## Nb2RuPd6 (C2/m)
r2SCAN meta-GGA results
volume: 15.2 A^3/atom

## Ga2PtRuLa (P4/nmm)
r2SCAN meta-GGA results
La 5d partial density of states at the Fermi level per eV per La atom: 0.56
La 4f partial density of states at the Fermi level per eV per La atom: 0.098
Ru 4d partial density of states at the Fermi level per eV per Ru atom: 0.82
Pt 5d partial density of states at the Fermi level per eV per Pt atom: 0.30
Ga 4s partial density of states at the Fermi level per eV per Ga atom: 0.060
Ga 4p partial density of states at the Fermi level per eV per Ga atom: 0.55

## Sn4Rh6B (P63/mmc)
r2SCAN meta-GGA results
Im ε_inter at ħω = 3 eV: 10
Im ε_inter at ħω = 5 eV: 8.2

## La2HfPt4Ge3 (P-4m2)
r2SCAN meta-GGA results
formation enthalpy: -1.04 eV/atom

## Y2ScCBi (P4/mmm)
r2SCAN meta-GGA results
absorption cross section per unit volume of a small sphere in water from 400 to 700 nm: 17 μm²/μm³
absorption cross section per unit volume of a small sphere in water from 700 to 1350 nm: 9.5 μm²/μm³

## Al2Pd3Ti (P4/mmm)
r2SCAN meta-GGA results
shear elastic modulus: 54.8 GPa
E-modulus: 148 GPa
Poisson's ratio ν: 0.35
mass density: 7.94 g/cm^3
incompressibility K: 166 GPa
universal anisotropy index (5G_V/GR + KV/KR − 6): 1.7

## Ga2Au4Zr3 (C2/m)
r2SCAN meta-GGA results
mean atoms-in-molecules (AIM) charge on Zr: 1.51 e
mean atoms-in-molecules (AIM) charge on Au: -1.16 e
mean atoms-in-molecules (AIM) charge on Ga: 0.05 e

## PdRhLaGe2 (P4/nmm)
r2SCAN meta-GGA results
optical dielectric constant (real part, 633 nm): -4.6
imaginary permittivity ε″ at 633 nm: 8.7

## IrCa3Sr6 (Cmcm)
r2SCAN meta-GGA results
DOS at EF with SOC: 0.84 per eV per atom

## Ti4V2Ga3C3 (C2/c)
r2SCAN meta-GGA results
volume: 12.9 A^3/atom

## HfPd8Sn2 (C2/m)
r2SCAN meta-GGA results
Vzz(Hf): -6.06 ×10²¹ V/m²
Hf quadrupolar asymmetry parameter ηQ: 0.38
modulus of the hafnium nuclear quadrupole coupling e²Qq/h: 494 MHz
highest Hf NQR frequency: 104 MHz
Vzz(Sn): 9.88 ×10²¹ V/m²
Sn quadrupolar asymmetry parameter ηQ: 0.84

## ZrScS3 (P-6c2)
r2SCAN meta-GGA results
Vzz(Sc): -2.57 ×10²¹ V/m²
Sc quadrupolar asymmetry parameter ηQ: 0.00
modulus of the scandium nuclear quadrupole coupling e²Qq/h: 13.7 MHz
highest Sc NQR frequency: 2.93 MHz
Vzz(Zr): -9.81 ×10²¹ V/m²
Zr quadrupolar asymmetry parameter ηQ: 0.00

## GaMn2B2 (Cmmm)
r2SCAN meta-GGA results
occupation n_2p per B atom: 2.7
barycentre of the filled part of the B 2p band referenced to the Fermi energy: -5.44 eV

## AlMn4GeC2 (P-6m2)
r2SCAN meta-GGA results
reflectance at 450 nm: 48 %
reflectance at 550 nm: 54 %
reflectance at 633 nm: 59 %
reflectance at 650 nm: 58 %

## SrCaV2O6 (Pmc21)
r2SCAN+U results
volume: 11.2 A^3/atom

## TiCu13Sb3S16 (P-43n)
r2SCAN meta-GGA results
mean atoms-in-molecules (AIM) charge on Cu: 0.54 e
mean atoms-in-molecules (AIM) charge on Ti: 1.64 e
mean atoms-in-molecules (AIM) charge on Sb: 1.45 e
mean atoms-in-molecules (AIM) charge on S: -0.81 e